Computed values

Crystal, Symmetry, Case, Functional, Remark, Average electron effective mass [m0]
GeHf₂N₄, "P2₁/m, monoclinic", -, LAK, -, 0.47
InAlS₃, "R3c, rhombohedral", -, PBEsol, -, 0.14
CdTeMoO₆, "P4̄2₁m, tetragonal", "two-dimensional (2D) nanosheet, 1 ML", r2SCAN+D3(BJ)-ATM, -, 1.07
Ba₆N₂BiSb, "P6̄m2, hexagonal", -, PBE, doubtful, 0.36
Ca₂TiSnO₆, "P4/mmm, tetragonal", -, r2SCAN, doubtful, 1.87
In₃Al₂GaN₆, "Cm, monoclinic", -, PBE+D3(BJ), -, 0.14
KNaTaNbO6, R3m, -, PBE, -, 0.54
CrOCl (chromium(III) oxide chloride), "Pmmn, orthorhombic", "two-dimensional (2D) nanosheet, 3L", r2SCAN, -, 1.15
HfGeSn₂O₈, "I4̄m2, tetragonal", -, LDA, -, 0.15
Na₃LiH₄, "Pm3̄m, cubic", -, PBEsol, -, 0.63
Mo2SeTe3, Pmm2, -, rev-vdW-DF2, -, 0.57
rock-salt strontium monoselenide, -, -, LDA, -, 0.35
MgCdZn₄O₆, "Cm, monoclinic", -, PBE, -, 0.16
LiAgBa₂F₆, "Fm3̄m, cubic", -, PBE, -, 0.52
YLuSiGeO₇, "P1, triclinic", -, PBEsol, -, 0.45
PbCd₂SeTe₂, "Cm, monoclinic", -, LAK, -, 0.43
La₂ScInO₆, "P2₁/c, monoclinic", -, PBE, -, 0.58
ZnCd₄HgS₆, "Pm, monoclinic", -, rev-vdW-DF2, -, 0.08
CdMnS₂, "Pmn2₁, orthorhombic", -, PBE, -, 0.10
SnGe₂SeTe₂, "P3m1, trigonal", -, PBE, -, 0.32
InSe (indium(II) selenide), "R3m, rhombohedral", "two-dimensional (2D) nanosheet, 2L", PBE+D3(BJ), -, 0.15
Ga2Al2P3As, Cm, -, PW91, -, 0.11
γ-trigermanium tetranitride, "Fd3̄m, cubic", -, BLYP, -, 0.33
Sc2InGa2N5, Cm, -, vdW-DF-cx, -, 0.20